Calculated properties

Cd3ZnS3Se [Pm] (+1.5% uniaxial strain along [010]) was studied in DFT (r2SCAN), where its maximum first-shell Cd–neighbour separation r_max equals 2.665 Å and its average Poisson strain equals -0.520 %. Within DFT (PBEsol), SnCdAu10 [C2] (-1.5% equibiaxial strain in (001)) is found to have a maximum first-shell Cd–neighbour separation r_max of 2.929 Å and a perpendicular strain ε⊥ along the (001) normal of 2.363 %. SnGa2Cd3O8 [Cm] (+2.4% equibiaxial strain in (001)) was studied in DFT (LDA), where its maximum first-shell Cd–neighbour separation r_max equals 2.853 Å and its perpendicular strain ε⊥ along the (001) normal equals -2.984 %.